Calculated properties

At the ωB97M-V/C-PCM//B3LYP-D4 level, the aqueous cleavage of the Ga-Sb bond of Ga(OH)2(H2O)-SbH2 (a cluster model of GaSb) by HBr (3 further explicit waters, etchant at 1 mol/L, its parts already together, direct path with no adduct) (remark: this method missed its lab check; a lower path may exist; the metal has fewer neighbors than in many solids, so may react far more easily than its film; the metal may hold too few waters; ωB97M-V's barriers on metals are below measured ones) shows a Gibbs energy barrier at 25 °C (largest rise from the reactants or any minimum reached first) of 105.1 kJ/mol and a log10 of the Eyring rate per bond in s⁻¹ (25 °C, 1 mol/L of preassociated etchant) of -5.6.

According to hybrid DFT (HSE06), a vacant oxygen site (Va(O)) in HfZrO4 (Pc) (2Hf+2Zr-coordinated O site (mean 2.19 Å), net spin polarization 1 μB in the +1 charge state and 0 μB in the 0 charge state, +1 state taken in its metastable configuration) (remark: such values missed their lab check) has a relaxation energy (charge +1, from the geometry of charge 0) of 0.98 eV, a Huang Rhys factor (charge +1, from the geometry of charge 0) of 29, an effective phonon energy (charge +1, along the +1/0 configuration coordinate) of 27 meV, a relaxation energy (charge 0, from the geometry of charge +1) of 0.95 eV, a Huang Rhys factor (charge 0, from the geometry of charge +1) of 28 and an effective phonon energy (charge 0, along the +1/0 configuration coordinate) of 28 meV.

According to LAK on r2SCAN geometries, an In atom (neighbours O at 2.10, 2.17, 2.20, 2.20 and 2.48 Å; nearest metal Ga at 2.93 Å; 1.89 Å from the defect) at an O vacancy (charge +1; the missing O was bonded to 2 In and 1 Ga; nearest metals Ga at 1.7 Å, In at 1.9 Å, In at 2.4 Å, Zn at 3.2 Å and Zn at 3.3 Å) in amorphous InGaZnO4 cooled from the melt at 3 K/ps (remark: a learned potential made the glass; this form is never the stable one in HSE06) has a net s spin on the atom (in its PAW sphere) of 0.034 electrons, a net p spin on the atom (in its PAW sphere) of 0.049 electrons and a net d spin on the atom (in its PAW sphere) of 0.015 electrons.

At the B2GP-PLYP-D3(BJ)//ωB97X-D3(BJ) level, the gas-phase ion-pair formation e⁻ + MoCpCl(CO)3 → MoCpCl(CO)2⁻ + CO⁺ + e⁻ (remark: not checked against measurements) shows a thermochemical threshold energy at 0 K of 13.13 eV.

According to ωB97X-D3(BJ), gaseous Ru(CO)4(NCMe)⁺ (doublet, cation of: (acetonitrile)tetracarbonylruthenium) has a largest C-Ru-N angle of 169 degrees.

According to hybrid DFT (HSE06), interstitial Ni in β-Ga2O3 (C2/m) (remark: a lower state may be missing; a further charge may be stable; the carriers may be the host's own; a charge may not be stable; this method missed its lab check) has a highest stable charge of 4 e.

At the LAK on r2SCAN geometries level, an O atom (bonded to 2 In, 1 Ga and 1 Zn; 3.68 Å from the defect) at interstitial H (charge -1; as H on metal; nearest metals Zn at 1.6 Å, In at 1.9 Å, In at 2.4 Å, In at 3.1 Å and In at 3.2 Å) in a-In–Ga–Zn–O with cation ratio In:Ga:Zn = 4:2:3 (remark: such values missed their lab check; a learned potential made the glass; usually not the lowest form at this charge; includes a lasting rearrangement of the glass) shows a quadrupole coupling C_Q of ¹⁷O of -1.64 MHz.

At the transition-state theory on CCSD(T)//PBE0-D3(BJ) with Lindemann falloff level, the gas-phase reaction Al(CH3CH(CH2)CH3)2I → AlH(CH3CH(CH2)CH3)I + CH3C(CH2)CH3 (remark: the same calculation in ωB97M-V missed its lab check on main-group rates) shows a log10 of the rate constant in s⁻¹ (300 °C, in 100 Pa of N2) of 2.4.

At the transition-state theory on rev-vdW-DF2//r2SCAN+rVV10 (no better than guessing on published processes) level, the initial uptake of bis(ethylcyclopentadienyl)ruthenium after the inhibitor 1,2-ethanedithiol (100 Pa; a full layer wherever it stays) on bare Ru(0001) versus methylated amorphous SiO2 (a model of SiOCH), with 2.8 Si-CH3 and 1.4 OH per nm² (precursor at 10 Pa) (remark: this method missed its lab check on sticking probabilities; first steps on ideal surfaces, not a film's selectivity; one patch of a glass that a learned potential made; the slab may have a lower form; this approach missed its lab check on selectivity; uptake on Ru(0001) is rough; uptake on SiOCH may be too high) shows a log10 of the uptake rate on Ru(0001) over that on SiOCH (250 °C) of 9.1 and a log10 of the uptake rate on Ru(0001) over that on SiOCH (350 °C) of 6.9.

According to rev-vdW-DF2 on r2SCAN+rVV10 geometries, the reaction Si-O + HF → Si-F + H-O of one molecule with one Si-O bond in amorphous Al2SiO5 (at the bond with the lowest transition state found) (remark: barely checked against measurements; a learned potential made the glass; probably about 0.2 eV too low, to judge by coupled cluster on molecules; the search is unsure in glasses with a metal; the molecule may have easier ways to react; the attacked bond doesn't fully break) has an activation barrier (from the molecule's lowest state beside the bond) of 0.08 eV.

According to r2SCAN+rVV10//rev-vdW-DF2, the reaction Co(iPr-amd)2* → Co(CH3CH(CH3)NC(CH3)NC(CH3)CH3)(iPr-amd)* + H* on Co/Si-terminated CoSi(100) (iPr-amd: N,N'-diisopropylacetamidinate) (remark: the same calculation in rev-vdW-DF2 missed its lab check; the energy of spin polarization is rev-vdW-DF2's; close to its periodic image, so may depend on the cell's size; may be bound too weakly, as this method favours another spin; the slab's lower magnetic state isn't used) has an activation barrier from the adsorbed reactant of 0.84 eV.

According to r2SCAN-D4/SMD//B3LYP-D4 with no outer waters, the aqueous conversion of [In(C5HF6O2)(H2O)4]²⁺ (octahedral, singlet, ligand bound by 2 carbonyl O) to [In(C5HF6O2)(H2O)5]²⁺ (pentagonal bipyramidal, singlet, ligand bound by 2 carbonyl O) (balanced by liquid water; ligand, in any protonation state: hexafluoroacetylacetonate) (remark: not checked against measurements) has a standard Gibbs energy change at 25 °C of 9.4 kJ/mol.